Calculated properties

| Compound | Symmetry | Method | Hyperbolic bandwidth [eV] | Mean interband ε″ (800–2500 nm) |
|---|---|---|---|---|
| Ba-Pd-In compound BaPd$_{2}$In$_{2}$ | C2/m, #12 | r2SCAN meta-GGA | 0.00 | 31 |
| Fe-Co compound Fe$_{4}$Co | C2/m, #12 | r2SCAN meta-GGA | 0.00 | 27 |